DFT results

A-lanthanum sesquioxide, lanthanum-site carbon, net magnetization 1 μB (q = 0), 0 μB (q = -1), metastable geometry for q = 0 by r²SCAN (remark: it has rearranged away from the named sites; one charge is never the lowest (negative U); the host also self-traps holes; such energies were too low in their lab check) => vertical emission energy if radiative (hole capture at charge -1) 0.32 eV, vertical photoionization energy (hole release from charge 0) 3.76 eV